Mode I cleavage on (100) in zirconium dioxide (P4₂/nmc) (tetragonal phase, cleaved across a 1.80 Å interplanar gap, both faces terminated by mixed Zr and O layers) was studied in r2SCAN, where its energy per unit area to pull the two half-crystals rigidly apart by 1.05 Å equals 2.797 J/m², its energy per unit area to pull the two half-crystals rigidly apart by 1.4 Å equals 3.462 J/m², its energy per unit area to pull the two half-crystals rigidly apart by 1.9 Å equals 4.032 J/m², its energy per unit area to pull the two half-crystals rigidly apart by 2.6 Å equals 4.400 J/m², its energy per unit area to pull the two half-crystals rigidly apart by 3.6 Å equals 4.570 J/m² and its energy per unit area to pull the two halves far apart without relaxation equals 4.622 J/m².

A B_Mg-V_O pair in magnesium oxide (charge state +1, Cs symmetry) was studied in PBEsol at r2SCAN's lattice, where its mean B–O distance (defect B to 2 O neighbours) equals 1.426 Å.

Within HSE06 ΔSCF on r2SCAN geometries, a Zn atom (neighbours O at 1.92, 1.92 and 1.93 Å; H at 1.70 Å; nearest metal In at 2.97 Å; 1.7 Å from the defect) at interstitial H (charge -1; as H on metal; nearest metals Zn at 1.7 Å, In at 1.9 Å, In at 2.3 Å, In at 3.1 Å and In at 3.4 Å) in amorphous InZnO_x (In/Zn = 5/1) (remark: not checked against measurements; a learned potential made the glass; usually not the lowest form at this charge; without the cell's charged background, about 0.2 eV higher per unit of positive charge) is found to have a zinc 2p core-level binding energy minus its mean value in the film without defects of -0.28 eV.

Within HSE06 (partly with r2SCAN force constants) + T-matrix and Boltzmann transport, the point defect Te_Si in silicon (with 1 × 10²⁰ cm⁻³ of charge-neutral defects) (remark: the same calculation in r2SCAN missed its lab check; rough, as its electronic state depends on the k-points; the force constants are rough) is found to have a ⟨τph-def⁻¹⟩ at 1 THz (mass difference only) of 0.39 ns⁻¹, a ⟨τph-def⁻¹⟩ at 1.5 THz (mass difference only) of 2.8 ns⁻¹, a ⟨τph-def⁻¹⟩ at 2 THz (mass difference only) of 16 ns⁻¹, a ⟨τph-def⁻¹⟩ at 3 THz (mass difference only) of 330 ns⁻¹, a ⟨τph-def⁻¹⟩ at 4 THz (mass difference only) of 87 ns⁻¹ and a ⟨τph-def⁻¹⟩ at 6 THz (mass difference only) of 63 ns⁻¹.

Within DD-PBE0, interstitial Cl in amorphous In-Zn oxide (In:Zn = 2:1) (at a site where it rests at charge -1 as a chloride ion, with Cl bonded to Zn at 2.32 Å, Zn at 2.35 Å, In at 2.60 Å, Fermi level at the conduction band minimum, against ½Cl2) (remark: a learned potential made the glass; not checked against measurements; one site in one model; includes a lasting rearrangement of the glass) is found to have an E^f (q = -1) of -0.54 eV.

a bilayer of ZrSSe (S-Zr-Se from the bottom) on GaSe midway between AbbA BaC and AbbA CbA stacking (stacking listed bottom to top, anions in uppercase, layers strained to a common in-plane lattice constant) was studied in r2SCAN+rVV10 (remark: not checked against measurements), where its E_rel (reference stacking: AbbA BaC) equals 7.84 meV per unit cell, its spacing of the atomic planes bounding the van der Waals gap equals 3.268 Å and its potential step ΔV (upper minus lower vacuum) equals -127.8 mV.

A Ga atom (bonded to 4 O; to 5 O without the defect; 2.08 Å from the defect) at an O vacancy (charge +2; the missing O was bonded to 2 In and 1 Ga; nearest metals Ga at 2.1 Å, In at 2.3 Å, In at 2.4 Å, In at 3.4 Å and In at 3.6 Å) in amorphous InGaO_x (In/Ga = 2/1) was studied in LAK on r2SCAN geometries (remark: such values missed their lab check; a learned potential made the glass), where its nuclear quadrupole coupling constant C_Q of ⁷¹Ga equals 14.3 MHz.

Within r2SCAN+rVV10+SOC, OH on S's site in free-standing monolayer PdS2 (pentagonal) (remark: such values missed their lab check) is found to have a donor level (+1/0) above Ev of -0.22 eV, a donor level (+1/0) below Ec of 1.64 eV, a position of the +1/0 defect transition level relative to E_vac of -5.97 eV, an acceptor level (0/-1) above Ev of 0.92 eV, an acceptor level (0/-1) below Ec of 0.49 eV and a position of the 0/-1 defect transition level relative to E_vac of -4.82 eV.